First-principles data

Calculations on a RbAgHfTe3(001) slab (space group P2_1/m) (10.0 Å film) with PBEsol yield a mean distance to the closest neighbouring atom of 2.907 angstrom, an extent of the slab's atomic coordinates along the surface normal of 8.005 angstrom and a shortest interatomic distance d_min of 2.734 angstrom.
Calculations on a Sc2In(11-20) slab (space group P6_3/mmc) (7.5 Å film) with PBEsol yield a mean distance to the closest neighbouring atom of 2.962 angstrom, an extent of the slab's atomic coordinates along the surface normal of 5.193 angstrom and a shortest interatomic distance d_min of 2.867 angstrom.
With PBE, we obtain for a CaBe2Ge2(100) slab (space group P4/nmm) (6.0 Å film) a mean distance to the closest neighbouring atom of 2.490 angstrom, an extent of the slab's atomic coordinates along the surface normal of 4.416 angstrom and a shortest interatomic distance d_min of 2.319 angstrom.
With PBEsol, we obtain for a LiCdSn(11-20) slab (space group P6_3/mmc) (9.6 Å film) a mean distance to the closest neighbouring atom of 2.872 angstrom, an extent of the slab's atomic coordinates along the surface normal of 7.594 angstrom and a shortest interatomic distance d_min of 2.812 angstrom.
With r2SCAN, we obtain for the (010) surface of KCNS (space group Pbcm) (6.6 Å film) a mean distance to the closest neighbouring atom of 1.687 angstrom, an extent of the slab's atomic coordinates along the surface normal of 5.569 angstrom and a shortest interatomic distance d_min of 1.174 angstrom.
With PBEsol, we obtain for a Cu2O(111) slab (space group Pn-3m) (4.9 Å film) a mean distance to the closest neighbouring atom of 1.823 angstrom, an extent of the slab's atomic coordinates along the surface normal of 3.930 angstrom and a shortest interatomic distance d_min of 1.803 angstrom.
Calculations on an Au2AgSn(11-20) slab (space group P-6m2) (8.3 Å film) with LDA yield a mean distance to the closest neighbouring atom of 2.738 angstrom, an extent of the slab's atomic coordinates along the surface normal of 7.221 angstrom and a shortest interatomic distance d_min of 2.707 angstrom.
Calculations on the (100) surface of Sc4AlN5 (space group C2/m) (18.2 Å film) with PBE yield a mean distance to the closest neighbouring atom of 2.117 angstrom, an extent of the slab's atomic coordinates along the surface normal of 16.83 angstrom and a shortest interatomic distance d_min of 1.879 angstrom.